DFT results

| Compound | Symmetry | Case | observed | Method | Theoretical band gap [eV] |
|---|---|---|---|---|---|
| VTaAl6 | P4/mmm | - | - | HISS | 0.00 |
| In3AlP2As2 | P3m1 | -4.5% uniaxial strain along [1-100], other dimensions held | - | r2SCAN meta-GGA | 0.79 |
| AlWN3 | Ama2 | - | - | HSE06 hybrid DFT | 2.54 |
| Cs4SiGeS6 | Cm | at 4 GPa | - | HSE06 hybrid DFT | 3.74 |
| Sc2InN3 | P-3m1 | at 8 GPa | - | DFT-LDA | 0.91 |
| Mg2Cd2HgS5 | Imm2 | - | - | HSE06 hybrid DFT | 2.52 |
| alpha-quartz GeO2 | P3121 | - | band gap 6.6 eV (hexagonal, quartz type) | HSE06 hybrid DFT | 5.48 |
| Ba2SrTl3S3Cl3 | Cm | - | - | sX-LDA | 2.93 |